We ran DFT-PBEsol on the (010) surface of Ga2AlSb3 (Imm2) (19.5 Å film) and found that its electron affinity is 4.15 eV.